crystal	symmetry	system	experiment	theory	E<sub>form</sub> [eV/atom]
Ca<sub>2</sub>Pd<sub>2</sub>Ge	Fdd2	-	-	r2SCAN meta-GGA	-0.82
BaZnBiSb	I4/mmm	-	-	r2SCAN+rVV10	-0.72
FeSi-type MnSi	-	-	formation enthalpy = -0.314 eV/atom (298 K)	r2SCAN meta-GGA	-0.32
Lu<sub>16</sub>Zr<sub>15</sub>SiO<sub>56</sub>	Cm	-	-	r2SCAN meta-GGA	-3.66
Sb<sub>2</sub>O<sub>5</sub>	C2/c	spin-paired calculation	Sb2O5 (C2/c): formation enthalpy = -1007.5 kJ/mol, or -1.4917 eV/atom	r2SCAN meta-GGA	-1.42
MnIrSi	Pnma	-	-	r2SCAN meta-GGA	-0.72
MgSiAsP	I2<sub>1</sub>2<sub>1</sub>2<sub>1</sub>	-	-	r2SCAN meta-GGA	-0.47
YPO<sub>4</sub>	P2<sub>1</sub>/c	-	-	HSE06 hybrid DFT	-3.14
AlB2-type TiB2	P6/mmm	-	formation enthalpy = -324.1 kJ/mol (hexagonal)	r2SCAN meta-GGA	-1.11
Nb<sub>3</sub>Te<sub>2</sub>	I4/mmm	-	-	r2SCAN+D3	-0.41
CuGe<sub>12</sub>Si<sub>16</sub>As<sub>3</sub>	P1	-	-	r2SCAN meta-GGA	0.03
HfCuSi	Pnma	-	-	r2SCAN meta-GGA	-0.64
Pb<sub>2</sub>IrO<sub>6</sub>	Pbcn	-	-	r2SCAN meta-GGA	-0.90
Hf<sub>2</sub>NbC<sub>2</sub>	C2/c	-	-	DFT (PBEsol)	-0.76
InNbO4	P2/c	-	-	r2SCAN meta-GGA	-2.52
BaZrTe<sub>3</sub>	Pnma	-	-	r2SCAN+rVV10	-1.48